tetragonal ordered ScIr2Ga0.5Al0.5 in P4/mmm / DFT (r2SCAN) / reflectance (450 nm): 34 % / reflectance (550 nm): 60 % / reflectance (633 nm): 58 % / reflectance (650 nm): 58 %
orthorhombic Ga2 La1 Ni1 Zn1 in Imm2 / DFT (r2SCAN) / reflectance (450 nm): 52 % / reflectance (550 nm): 50 % / reflectance (633 nm): 54 % / reflectance (650 nm): 56 %
rhombohedral Al4 Li1 Pd2 in R-3m / DFT (r2SCAN) / reflectance (450 nm): 30 % / reflectance (550 nm): 52 % / reflectance (633 nm): 85 % / reflectance (650 nm): 86 %
monoclinic As2 Cu2 La1 O4 Se2 in C2/m / DFT (r2SCAN) / reflectance (450 nm): 28 % / reflectance (550 nm): 27 % / reflectance (633 nm): 29 % / reflectance (650 nm): 29 %
tetragonal Ag2 Sc1 Zr1 in P4mm / DFT (r2SCAN) / reflectance (450 nm): 56 % / reflectance (550 nm): 57 % / reflectance (633 nm): 56 % / reflectance (650 nm): 56 %
rhombohedral Au2 Cu1 Ga1 Sc4 in R-3m / DFT (r2SCAN) / reflectance (450 nm): 41 % / reflectance (550 nm): 39 % / reflectance (633 nm): 38 % / reflectance (650 nm): 37 %
orthorhombic Ga1 La2 Ni1 Si2 in Imm2 / DFT (r2SCAN) / reflectance (450 nm): 45 % / reflectance (550 nm): 47 % / reflectance (633 nm): 45 % / reflectance (650 nm): 46 %
orthorhombic Au1 Ge1 S1 in Pca21 / DFT (r2SCAN) / reflectance (450 nm): 43 % / reflectance (550 nm): 52 % / reflectance (633 nm): 53 % / reflectance (650 nm): 53 %
monoclinic Ag2 Ba3 In4 in C2/m / DFT (r2SCAN) / reflectance (450 nm): 43 % / reflectance (550 nm): 55 % / reflectance (633 nm): 59 % / reflectance (650 nm): 58 %
Ru2WAl in Fm-3m / DFT (r2SCAN) / reflectance (450 nm): 58 % / reflectance (550 nm): 53 % / reflectance (633 nm): 49 % / reflectance (650 nm): 49 %
Sr4Bi2Sb in I-42d / r2SCAN+rVV10 / reflectance (450 nm): 38 % / reflectance (550 nm): 34 % / reflectance (633 nm): 25 % / reflectance (650 nm): 23 %
orthorhombic Hf1 Sc1 Zn6 in Amm2 / DFT (r2SCAN) / reflectance (450 nm): 48 % / reflectance (550 nm): 55 % / reflectance (633 nm): 59 % / reflectance (650 nm): 59 %